DFT results

When a Ga atom (bonded to 1 H at 1.83 Å and 4 N at 1.97 to 2.03 Å; bonded to the added H; 3.5 Å into the GaN from the interface at the Ga face (0001) of GaN) at interstitial H (charge -1; 2.9 Å into the GaN from the interface at the Ga face (0001) of GaN) in a stack of coherently strained Al₀.₂₅Ga₀.₇₅N on GaN(0001) is calculated with r²SCAN ΔSCF on HSE06 geometries (remark: atoms' shifts narrowly missed their lab check; one small model of the interface; the alloy is an ordered stand-in), the core-level Ga 2p binding-energy shift (relative to the mean line inside the GaN without the defect) is -0.67 eV.

We ran r²SCAN ΔSCF on a Ga atom (neighbours O at 1.84, 1.88 and 1.94 Å; H at 1.60 Å; nearest metal Ga at 2.86 Å; 1.6 Å from the defect) at an O vacancy holding two H (charge 0; as two H on metals; the missing O was bonded to 2 Ga and 1 Zn; nearest metals Ga at 2.0 Å, Zn at 2.0 Å, Ga at 2.3 Å, Ga at 3.2 Å and Ga at 3.2 Å) in non-crystalline Ga-Zn oxide of metal composition Ga:Zn = 2:1 (remark: not checked against measurements; a learned potential made the glass) and found that its core-level Ga 2p binding-energy shift (relative to its element's mean in the defect-free film) is 0.26 eV.